When the first transition state in the aqueous cleavage of the Si-Si bond of SiF3-SiH3 (a cluster model of silicon) by HF (3 further explicit waters, etchant at 1 mol/L, associative path; at this point: Si-F forms and 2 H transfers) is calculated with ωB97M-V/SMD//B3LYP-D4, the Si-Si Wiberg bond order (bond to the leaving group) is 0.93, the intrinsic atomic orbital charge on the central Si is 1.66 e, the intrinsic atomic orbital charge on the leaving Si is 0.37 e and the Si-F Wiberg bond order (forming bond) is 0.10.
We ran HSE06 on interstitial H in a stack of monoclinic ZrO2(010) between TiN(001) electrodes with 5.5 more O per nm² (10.9 Å from the electrode's outer plane at interface 1, in the monoclinic ZrO2, 9.2×10¹³ per cm²) (remark: one site in one model; only one void was searched; not checked against measurements) and found that its formation energy at the electrode's Fermi level (against H2 molecules) is 0.90 eV.